{"formula": "tetragonal MgInSnSb", "sg": "P4mm, tetragonal", "xc": "SevenNet-l3i5 (machine-learned potential)", "E_f [eV/atom]": -0.04}
{"formula": "Cr2FePtNi2", "sg": "P4mm", "xc": "MS1", "remark": "doubtful", "reflectance at 589 nm [%]": 68.15, "refractive index n (λ = 589 nm)": 3.803, "Im(ñ) at 589 nm": 4.970, "refractive index n (λ = 193 nm)": 1.156, "Im(ñ) at 193 nm": 1.883}